InGaZnO$_{4}$ with an amorphous structure, O atom (bonded to 2 In, 1 Ga and 1 Zn at 1.90 to 2.24 Å), defect-free, quenched sample 5 | r2SCAN with semicore states (remark: such values missed their lab check; a learned potential made the glass; the sign means little, as η is near 1) | C_Q(¹⁷O): -1.73 MHz
the reaction NHNH* → 2 NH* on Mo(110) | r2SCAN+rVV10//rev-vdW-DF2 (remark: the same calculation in rev-vdW-DF2 missed its lab check) | activation barrier relative to the adsorbed reactant: 0.25 eV | TS energy vs. gas-phase reactant: -3.75 eV
α-cristobalite SiO$_{2}$(101) with an F coverage of 4.9 nm⁻², ligand transfer F* + SiCl3(CH3) → Cl* + SiFCl2(CH3), which hands Cl to a top Si atom (originally bonded to 3 O and 1 F), 1.63 nm² cell | ωB97M-V//r2SCAN+rVV10 (remark: not checked against measurements) | ΔE$_{ads}$ before reaction (negative if bound): -0.40 eV | energy change of reaction, separated reactants to products after desorption: 0.00 eV | energy of reaction from the isolated reactants to the adsorbed products, without desorption: -0.30 eV | reaction energy of the product desorption step: 0.30 eV
adsorbed Ru atom on hcp-Ru(10$\bar{1}$2), ideal cut, lowest-energy termination | r2SCAN (remark: not checked against measurements; uses lower magnetic states in which it wasn't relaxed) | Vineyard hopping prefactor ν across [010]: 1.9 THz | size of the imaginary frequency along the reaction coordinate at the transition state, jump across [010]: 1.8 THz
monoclinic HfO$_{2}$ (space group No. 14), hafnium vacancy, net spin 0 μB at charge -2 and 1 μB at charge -3, in a metastable form at charge -2 | r2SCAN (remark: one charge is never the lowest (negative U); one vibration describes it poorly; the host also self-traps holes; from an extrapolated curve; such barriers missed their lab check, and real ones can be far lower) | classical hole capture barrier at charge -3 from the configuration coordinate diagram: 0.37 eV | non-radiative hole-capture barrier by Marcus theory, starting from charge state -3: 0.51 eV
gas-phase reaction Cr(CO)5(NH3) → Cr(CO)4(NH3) + CO | a collision-limit estimate on r2SCAN-D4//PBE0-D3(BJ) (remark: not checked against measurements) | log10 of an upper bound on the high-pressure rate constant in s⁻¹ at 200 °C: 0.6 | log10 of an upper bound on the high-pressure rate constant in s⁻¹ at 300 °C: 3.8 | log10 of an upper bound on the high-pressure rate constant in s⁻¹ at 400 °C: 6.0
the reaction C2H5* + O* → C2H4* + OH* on Rh(111) | rev-vdW-DF2 | C-H separation at the saddle point for the dissociating bond: 1.43 angstrom | hydrogen-oxygen distance in the activated complex (bond being formed): 1.38 angstrom | imaginary frequency of the transition state (magnitude, rigid slab): 1447 1/cm | net Bader charge on the adsorbate in the activated complex: -0.65 e | ZPE correction to E$_{a}$,fwd: -0.17 eV